gaseous InMe(nPr)⁻, singlet, anion of: methyl(propyl)indium | ωB97X-D3(BJ) | ZPE: 3.414 eV
gas-phase reaction Co(guan)2 → Co(guan) + guan, guan: N,N'-diisopropyl-2-dimethylamidoguanidinato | a collision-limit estimate on ωB97M-V//PBE0-D3(BJ) (remark: not checked against measurements; a ground state's spin is unsure) | upper-limit estimate of log10(k∞ / s⁻¹) at T = 200 °C: -24.2 | upper-limit estimate of log10(k∞ / s⁻¹) at T = 300 °C: -16.1 | upper-limit estimate of log10(k∞ / s⁻¹) at T = 400 °C: -10.5
Mo3Si (Pm-3n), Si on Mo's site paired with one Mo vacancy | r2SCAN + transition-state theory with r2SCAN vibrations (remark: this method missed its lab check on diffusion in compounds) | log10 of the defect diffusion coefficient in cm²/s at 300 °C: -17.6
gaseous MgMe⁺, singlet, cation of: methylmagnesium | ωB97X-D3(BJ) | net atomic charge of magnesium in the Hirshfeld scheme: 1.05 e | Hirshfeld partial charge on the methyl (Me) ligand: -0.05 e
substrate-free film of 10 cation layers cut parallel to (11-20) from a wurtzite-type GaN crystal (P63mc), 4 H2O(ads) per side per cell, cell area 29 Å² | r2SCAN on r2SCAN+rVV10 geometries (remark: the same calculation in r2SCAN+rVV10 missed its lab check) | γ_surf (mean of both faces, relative to the crystal and free H2O at 0 K): -1.6 J m-2 | [E(slab + n H2O) − E(bare slab) − n E(H2O)]/n: -1.578 eV
clean Ge(001)-2×1 at an in-plane strain of +1.5%, reaction SiH2Cl2(g) → SiHCl2* + H* (dissociative adsorption) at the two atoms of one dimer (bare Ge and bare Ge), surface cell area 2.64 nm² | transition-state theory on r2SCAN+rVV10 (remark: this method missed its lab check on barriers) | log10 r (r in s⁻¹ per free site), from the gas phase at 1 Torr and 300 °C: 0.6 | log10 r (r in s⁻¹ per free site), from the gas phase at 1 Torr and 400 °C: 0.7 | log10 r (r in s⁻¹ per free site), from the gas phase at 1 Torr and 500 °C: 0.8 | log10 of the rate coefficient in s⁻¹ for crossing the barrier out of the adsorbed state at 300 °C: 8.3 | log10 of the rate coefficient in s⁻¹ for crossing the barrier out of the adsorbed state at 400 °C: 8.8 | log10 of the rate coefficient in s⁻¹ for crossing the barrier out of the adsorbed state at 500 °C: 9.2
an extra Co atom in hydrogenated amorphous silicon nitride (SiN:H) with 20% H, charge +1, mean over cells | r2SCAN (remark: not checked against measurements; the glass is a bond-switching model) | overall barrier to travel 10 Å from the most stable position: 1.60 eV
pristine (101) face of TiO2 in the anatase structure, ordered monolayer of the thiol C11H24OS (R-SH → RS* + H*, R = 11-hydroxyundecyl, H* on a surface anion), surface density 3.45 molecules per nm², 2 in each cell | BEEF-vdW on rev-vdW-DF2 geometries (remark: not checked against measurements; protons moved, so the layer isn't quite the equation's product) | ΔE_rxn per molecule (vs uncoated surface + gas, negative if favourable): -1.28 eV